| Compound | Space group | System | Functional | Remark | Surface energy per unit area [J m-2] |
|---|---|---|---|---|---|
| M'-YTaO$_4$ | #13 | (010) surface, 10.8 Å film | PET-OMat-S (machine-learned potential) | - | 0.59 |
| CuPt-ordered In$_{0.5}$Ga$_{0.5}$Sb | - | (11-20) surface, 6.7 Å film | PET-MAD-S 1.6 (machine-learned potential) | - | 0.50 |
| rock-salt ZrN | - | (001) surface, 20.5 Å film | PET-OMAD-S (machine-learned potential) | - | 1.44 |
| rutile GeO2 | P42/mnm | (100) surface, 4.4 Å film | LDA | doubtful: it includes the strain energy of another functional's geometry | 1.36 |